First-principles data

crystal, space group, functional, electronic density of states near the Fermi level (within about 0.2 eV) [states/eV per atom], average band velocity magnitude at EF [10⁵ m/s], free-carrier plasma energy averaged over all directions [eV], intraband plasma energy for polarisation parallel to the basal plane [eV], c-axis unscreened plasma energy [eV], directionally averaged resistivity–mean free path product [10⁻¹⁶ Ω m²]
ScSe, P63mc, DFT (r2SCAN), 1.651, 1.464, 2.578, 2.315, 3.036, 12.66